Calculated properties

indium(II) telluride [R3m], two-dimensional structure, 1 ML / PBE+D3(BJ) / conduction band minimum below the vacuum level 3.87 eV
(001)-oriented ordered Zr0.5Ti0.5O2 surface [C2/m], film thickness 14.4 Å / DFT-PBEsol / conduction band minimum below the vacuum level 3.68 eV
NaCl, (110) film, about 8 Å thick, with Ag for the outermost Na / LAK / conduction band minimum below the vacuum level 4.16 eV
(11-20)-oriented ordered Mg0.5Zn0.5Te surface [R3m], film thickness 6.6 Å / HSEsol / conduction band minimum below the vacuum level 3.47 eV
(001)-oriented ordered Ge0.5Si0.5O2 surface [P21], film thickness 14.1 Å / PBE+D3 / conduction band minimum below the vacuum level 5.10 eV
(010)-oriented orthorhombic caesium lead bromide surface, film thickness 9.1 Å / DFT-HSE06 / conduction band minimum below the vacuum level 2.42 eV
GaAlB2N4 [Cm], (010) surface, 4.2 Å film / DFT-PBEsol / conduction band minimum below the vacuum level 4.01 eV
titanium(IV) oxide(B) [C2/m], (100) face, film thickness 11.8 Å / DFT (LDA) / conduction band minimum below the vacuum level 5.17 eV; vs experiment: TiO2 (phase not stated): electron affinity = 4.1 eV (from conduction band minimum versus vacuum)
(001)-oriented TiGe2O6 surface [C2], film thickness 11.6 Å / DFT (LDA) / conduction band minimum below the vacuum level 5.13 eV
(010)-oriented TaNbO5 surface [P21/m], film thickness 7.7 Å / HSE06@PBE / conduction band minimum below the vacuum level 3.35 eV
(110)-oriented niobium(III) nitride surface [I41md], film thickness 5.1 Å / DFT-HSE06 / conduction band minimum below the vacuum level 2.49 eV
ordered InSe0.5S0.5 [R3m], two-dimensional structure, 2-layer stack / PBE+D3(BJ) / conduction band minimum below the vacuum level 4.57 eV
SnGeO4 [Cmmm], (010) surface, 10.0 Å film / DFT-PBEsol / conduction band minimum below the vacuum level 6.42 eV
SnBiSbTe4, neutral Bi(Sb) center in a sheet, 28 atoms per supercell / HSE03 (remark: doubtful) / conduction band minimum below the vacuum level 4.25 eV
(11-20)-oriented Li2BiNbO6 surface [R-3], film thickness 5.1 Å / vdW-DF-cx / conduction band minimum below the vacuum level 5.44 eV
SnPbSSe [P3m1], (11-20) surface, 8.1 Å film / HSE03 (remark: doubtful: the cells may differ in a second way, such as a distortion that only some of them made, so their differences needn't come from the stated change) / conduction band minimum below the vacuum level 3.68 eV